Calculated properties

* orthorhombic Al₂As₃In₂P [Pmm2, #25]: Hartree-Fock theoretical smallest direct gap 7.361 eV
* monoclinic CdKLiO₂ [C2/m, #12]: MACE-MPA-0+D3(BJ) (machine-learned potential) volume 15 Å³/atom
* tetragonal NiRu₂W [P4/mmm, #123], uniaxially strained by +2% along [001]: MACE-MPA-0 (machine-learned potential) volume 14 Å³/atom
* rhombohedral Al₃InPSb₃ [R3m, #160], -3% strain along the [112̄0] axis, no transverse cell relaxation: DFT (LDA) theoretical smallest direct gap 0.291 eV